DFT-r2SCAN gives BaCaZn2Ga2 (P-3m1) a lattice constant a of 4.575 Å and a lattice constant c of 8.008 Å.